Calculated properties

freestanding (101)-oriented ZrO2 thin film 8 cation layers thick, cut from the ferroelectric orthorhombic Pca2_1 phase, polar axis c, with 1 × (O replaced by NH) on each face per 37 Å² cell; HSE06 on r²SCAN+rVV10 geometries (remark: not checked against measurements; the bare film is only metastable; it may have no barrier to the lower form; sensitive to the arrangement of H; only metastable); ionization potential change ΔI compared with the bare slab (bulk valence band top to vacuum level, both faces averaged): -0.63 eV
a free-standing (101) film of 8 cation layers cut from polar orthorhombic (Pca21) HfO2, polar axis c, with 2 × (OH⁻ added on the positive face and H⁺ added on the negative face) per 36 Å² cell; r²SCAN+rVV10 (remark: not checked against measurements; the bare film is only metastable; sensitive to the arrangement of H); ionization potential change ΔI compared with the bare slab (bulk valence band top to vacuum level, both faces averaged): -1.39 eV